Calculated properties

Formula  Space group  System  Functional  Result
WNi4  I4/m  (110) surface, no spin  DFT-r2SCAN  work function 4.51 eV
(0001)-oriented Ba<sub>2</sub>SiB<sub>2</sub>F<sub>14</sub> surface  R3, #146  -  DFT-r2SCAN  surface energy 0.27 J/m2
VTa<sub>7</sub>Zn<sub>4</sub>Mg<sub>4</sub>Li<sub>4</sub>N<sub>20</sub>  P1, #1  -  DFT-HSE06  volume 12.7 Å³/atom
AlGe4  P-1  -  DFT-r2SCAN  volume 22.5 Å³/atom